Computed values

At the HSE06 level, Al on Zr's site next to C on O's site in HfZrO4 (Pc) (an ordered alloy, in its lowest form at each charge) (remark: the supercell may bias an open shell's anisotropy; not checked against measurements) shows a dE_f/dε for biaxial strain in the (001) plane, tension positive, q = 0 of 5 meV/% and a strain derivative of the defect formation energy under uniaxial tension along [100], charge state 0 of 30 meV/%. At the HSE06 level, an Os-on-Ga substitution in IGZO (P2/m, No. 10) (with its cations ordered, in its lowest form at each charge) (remark: the supercell may bias an open shell's anisotropy; not checked against measurements) shows a rate of change of the formation energy with equibiaxial tensile strain in (001), charge +2, Fermi level at the top of the valence band of 37 meV/% and a slope of defect formation energy vs. tensile strain, uniaxial stress along [100], charge +2, Fermi level at the valence band edge of 0 meV/%. According to HSE06, Tc on Si's site in alpha-quartz SiO2 (P3221) (in its lowest form at each charge) (remark: the supercell may bias an open shell's anisotropy; not checked against measurements) has a rate of change of the formation energy with equibiaxial tensile strain in (001), charge +1, Fermi level at the top of the valence band of -6 meV/%, a strain sensitivity of the defect formation energy under [100] uniaxial tensile stress, signed minimum over orientations (q = +1, Fermi level at VBM) of -10 meV/% and a max. dE_f/dε over orientations (uniaxial stress ∥ [100], tensile ε > 0, q = +1, EF = E_VBM) of 11 meV/%. According to HSE06, a pair made of a C-on-O substitution and a Si-on-Hf substitution in m-hafnia (in its lowest form at each charge) (remark: the supercell may bias an open shell's anisotropy; not checked against measurements) has a rate of change of the formation energy with equibiaxial tensile strain in (001), charge +3, Fermi level at the top of the valence band of -47 meV/% and a slope of defect formation energy vs. tensile strain, uniaxial stress along [100], charge +3, Fermi level at the valence band edge of -20 meV/%. At the DD-r2SCAN level, a pair made of a C-on-Al substitution and a F-on-O substitution in sapphire (aluminum oxide) (in its lowest form at each charge) (remark: the supercell may bias an open shell's anisotropy; not checked against measurements) shows a rate of change of the formation energy with equibiaxial tensile strain in (001), charge +1, Fermi level at the top of the valence band of 242 meV/%, a strain sensitivity of the defect formation energy under [100] uniaxial tensile stress, signed minimum over orientations (q = +1, Fermi level at VBM) of 76 meV/% and a max. dE_f/dε over orientations (uniaxial stress ∥ [100], tensile ε > 0, q = +1, EF = E_VBM) of 99 meV/%. At the HSE06 level, a Ti-on-La substitution in A-lanthana (in its lowest form at each charge) (remark: the supercell may bias an open shell's anisotropy; not checked against measurements) shows a rate of change of the formation energy with equibiaxial tensile strain in (001), charge +2, Fermi level at the top of the valence band of 143 meV/%, a strain sensitivity of the defect formation energy under [100] uniaxial tensile stress, signed minimum over orientations (q = +2, Fermi level at VBM) of -7 meV/% and a max. dE_f/dε over orientations (uniaxial stress ∥ [100], tensile ε > 0, q = +2, EF = E_VBM) of 40 meV/%. According to r2SCAN, antisite Si on the Hf sublattice in hafnium silicate (I41/amd, No. 141) (in its lowest form at each charge) (remark: the supercell may bias an open shell's anisotropy; not checked against measurements) has a rate of change of the formation energy with equibiaxial tensile strain in (001), charge -1, Fermi level at the top of the valence band of -11 meV/%, a strain sensitivity of the defect formation energy under [100] uniaxial tensile stress, signed minimum over orientations (q = -1, Fermi level at VBM) of -32 meV/% and a max. dE_f/dε over orientations (uniaxial stress ∥ [100], tensile ε > 0, q = -1, EF = E_VBM) of 22 meV/%. At the HSE06 level, a pair made of an O-on-N substitution and antisite Si on the N sublattice in β-silicon nitride (in its lowest form at each charge) (remark: the supercell may bias an open shell's anisotropy; not checked against measurements) shows a rate of change of the formation energy with equibiaxial tensile strain in (001), charge -1, Fermi level at the top of the valence band of -165 meV/%, a strain sensitivity of the defect formation energy under [100] uniaxial tensile stress, signed minimum over orientations (q = -1, Fermi level at VBM) of -111 meV/% and a max. dE_f/dε over orientations (uniaxial stress ∥ [100], tensile ε > 0, q = -1, EF = E_VBM) of 30 meV/%.